First-principles data

## Ta15Ru [Pm-3m, no. 221]
r²SCAN results
density of electronic states g(E) within roughly 0.4 eV on either side of the Fermi level: 1.133 states/eV per atom

## Hf3Nb4C2N5 [P1, no. 1], P_N (site 3 of 5), 1 in 10
HSE06 results
remark: doubtful: the cells may differ in a second way, such as a distortion that only some of them made, so their differences needn't come from the stated change
density of electronic states g(E) within roughly 0.4 eV on either side of the Fermi level: 0.202 states/eV per atom

## Sn4SbAs2 [I-42m, no. 121], Cd_Sb, 1 in 5
LDA results
density of electronic states g(E) within roughly 0.4 eV on either side of the Fermi level: 0.295 states/eV per atom

## Mn6FeGaN2 [Fm-3m], O substituting for N, 1 in 8
r²SCAN results
density of electronic states g(E) within roughly 0.4 eV on either side of the Fermi level: 0.503 states/eV per atom
spin polarization P close to the Fermi level: -38.86 %
total magnetization of the cell: 90.53 Bohr magnetons
maximum local spin moment: 3.177 Bohr magnetons

## Fe3PtNi4 [I4/mmm, no. 139], V_Ni^×, 32-atom cell
PBEsol results
density of electronic states g(E) within roughly 0.4 eV on either side of the Fermi level: 0.842 states/eV per atom
spin polarization P close to the Fermi level: -50.27 %
total magnetization of the cell: 45.16 Bohr magnetons
maximum local spin moment: 2.867 Bohr magnetons

## Zr6CoGa2 [P-62m, no. 189], Ta_Zr (14-fold site), 16.7% Ta
rev-vdW-DF2 results
density of electronic states g(E) within roughly 0.4 eV on either side of the Fermi level: 1.042 states/eV per atom

## Sc3Cu2Ga9 [C2/m]
HSE06 results
density of electronic states g(E) within roughly 0.4 eV on either side of the Fermi level: 0.283 states/eV per atom

## Co7ReFe8 [Fd-3m, no. 227], far pair
SOGGA results
density of electronic states g(E) within roughly 0.4 eV on either side of the Fermi level: 1.030 states/eV per atom
spin polarization P close to the Fermi level: -42.16 %
total magnetization of the cell: 67.99 Bohr magnetons
maximum local spin moment: 2.833 Bohr magnetons

## LaIr2CoAl4 [R-3m], Rh substituting for Ir, 1 in 8
HSE06 results
density of electronic states g(E) within roughly 0.4 eV on either side of the Fermi level: 0.302 states/eV per atom

## SrZn2 [P6_3/mmc, no. 194], Cd_Zn (6-fold site), 1 in 24
HSE12 results
density of electronic states g(E) within roughly 0.4 eV on either side of the Fermi level: 0.399 states/eV per atom

## Sr5Ga2Bi [I4/mcm]
HSE06 results
density of electronic states g(E) within roughly 0.4 eV on either side of the Fermi level: 0.692 states/eV per atom
G_VRH: 14.41 GPa
Hill-averaged Young's modulus: 36.35 GPa
c11: 41.88 GPa
c12: 17.89 GPa
c13: 20.42 GPa

## Co2PtTe4 [Fd-3m, no. 227], Te_i^×, 28-atom cell
LDA results
density of electronic states g(E) within roughly 0.4 eV on either side of the Fermi level: 0.506 states/eV per atom

## W4C3 [I4/mmm]
r²SCAN+SOC results
density of electronic states g(E) within roughly 0.4 eV on either side of the Fermi level: 0.377 states/eV per atom

## Ba3InO [R-3m, no. 166], Zn_In, 1 in 7
PBEsol results
remark: doubtful: the average over energy may be far from the value at the Fermi level itself, and can even change the other way
density of electronic states g(E) within roughly 0.4 eV on either side of the Fermi level: 0.783 states/eV per atom

## TiRhCu2 [I4/mmm], Hf substituting for Ti, 1 in 9
PBEsol results
density of electronic states g(E) within roughly 0.4 eV on either side of the Fermi level: 0.400 states/eV per atom

## Y5Ga4 [C2/m, no. 12]
r²SCAN results
density of electronic states g(E) within roughly 0.4 eV on either side of the Fermi level: 0.696 states/eV per atom

## rhombohedral nickel carbide, Ta_Ni, 1 in 24
HSE06 results
density of electronic states g(E) within roughly 0.4 eV on either side of the Fermi level: 0.326 states/eV per atom

## Y2Fe2Ga [P2/m, no. 10]
HSEsol results
density of electronic states g(E) within roughly 0.4 eV on either side of the Fermi level: 0.491 states/eV per atom

## Ta2NbAl9 [I4/mmm, no. 139], Al_Nb^×, 48-atom cell
PBEsol results
density of electronic states g(E) within roughly 0.4 eV on either side of the Fermi level: 0.270 states/eV per atom

## Ni5ZnP [P4/mmm, no. 123], C_P, 1 in 4
PBEsol results
density of electronic states g(E) within roughly 0.4 eV on either side of the Fermi level: 0.999 states/eV per atom

## FeNi5B6 [Amm2, no. 38], O_B (site 1 of 4), 1 in 18
PBEsol results
density of electronic states g(E) within roughly 0.4 eV on either side of the Fermi level: 0.410 states/eV per atom
spin polarization P close to the Fermi level: -5.76 %
total magnetization of the cell: 1.772 Bohr magnetons
maximum local spin moment: 0.742 Bohr magnetons

## Y2Sc3SiTe5 [C2/m]
rev-vdW-DF2 results
density of electronic states g(E) within roughly 0.4 eV on either side of the Fermi level: 0.300 states/eV per atom

## Ti5Te8 [C2/m], neutral Te vacancy (site 1 of 3), 26-atom cell
PBEsol results
density of electronic states g(E) within roughly 0.4 eV on either side of the Fermi level: 0.883 states/eV per atom

## Sc2TeSe [P-6m2], neutral Se-on-Te antisite, 48-atom cell
r²SCAN results
density of electronic states g(E) within roughly 0.4 eV on either side of the Fermi level: 0.710 states/eV per atom

## La2Rh3Zn [R-3m, no. 166], Zn_Rh^×, 24-atom cell
r²SCAN results
density of electronic states g(E) within roughly 0.4 eV on either side of the Fermi level: 0.437 states/eV per atom

## A15 Ta3Au
PBEsol results
density of electronic states g(E) within roughly 0.4 eV on either side of the Fermi level: 1.095 states/eV per atom

## Zr6NO [R32, no. 155], S_O, 1 in 4
r²SCAN results
density of electronic states g(E) within roughly 0.4 eV on either side of the Fermi level: 0.646 states/eV per atom

## Hf6CuAs2 [P31m, no. 157], V_Hf^× (11-fold site), 27-atom cell
r²SCAN results
density of electronic states g(E) within roughly 0.4 eV on either side of the Fermi level: 0.721 states/eV per atom

## Pd5BiSe2, sheet
r²SCAN results
density of electronic states g(E) within roughly 0.4 eV on either side of the Fermi level: 0.533 states/eV per atom

## Y5Ni2As [Fmmm, no. 69], Y_i^×, 32-atom cell
r²SCAN results
density of electronic states g(E) within roughly 0.4 eV on either side of the Fermi level: 0.786 states/eV per atom

## Ta3W4 [I4/mmm, no. 139], V_Ta^× (14-fold site), 35-atom cell
r²SCAN results
density of electronic states g(E) within roughly 0.4 eV on either side of the Fermi level: 0.627 states/eV per atom

## TiCr2 [Fd-3m, no. 227], Ga_Ti, 1 in 8
r²SCAN-L results
density of electronic states g(E) within roughly 0.4 eV on either side of the Fermi level: 0.786 states/eV per atom